| compound | space group | case | theory | remark | result |
|---|---|---|---|---|---|
| ordered Sn0.2Ge0.4Si0.4 | C2/m, #12 | - | r²SCAN | - | hole mass (harmonic mean over directions) 0.115 m_e |
| Li3VO4 | P2/c, #13 | - | LAK | - | hole mass (harmonic mean over directions) 1.516 m_e |
| Li3PSSe3 | Cm, #8 | - | HSE | - | hole mass (harmonic mean over directions) 1.091 m_e |
| LaBiO4 | I4_1/a, #88 | - | GGA-PBEsol | - | hole mass (harmonic mean over directions) 2.890 m_e |
| NdSc3O8 | Cm, #8 | - | HSE | - | hole mass (harmonic mean over directions) 3.360 m_e; largest spin moment on one atom 2.861 μB |
| Rb2PbCd2Se4 | C2/m, #12 | - | r²SCAN | doubtful | hole mass (harmonic mean over directions) 1.041 m_e |
| Y2CI2 | R-3m | sheet, 1 layer | rSCAN | - | hole mass (harmonic mean over directions) 0.362 m_e |
| NaLi3Be4Sb4 | I4mm | - | MGGAC | - | hole mass (harmonic mean over directions) 0.296 m_e |
| W3SeS4Te | Cm, #8 | - | rev-vdW-DF2 | - | hole mass (harmonic mean over directions) 0.878 m_e; energy of mixing from W3Se5Te and W3S5Te in the Cm structure -5.263 meV/atom |
| TlCdInBr6 | P312, #149 | - | GGA-PBEsol | - | hole mass (harmonic mean over directions) 0.705 m_e; shear modulus (Hill average) 6.37 GPa; Young's modulus (Hill average) 17.07 GPa; elastic constant C11 35.81 GPa; elastic constant C12 19.91 GPa |
| Sr8TeSe3H8 | C2/m, #12 | - | GGA-PBEsol | doubtful: it relaxed to a cell whose proportions differ from the given one's by over 8% | hole mass (harmonic mean over directions) 0.696 m_e; energy of mixing from Sr2TeH2 and Sr2SeH2 in the I4/mmm structure 6.235 meV/atom |
| CsKPb2Br6 | Amm2, #38 | - | EV93 | - | hole mass (harmonic mean over directions) 0.800 m_e |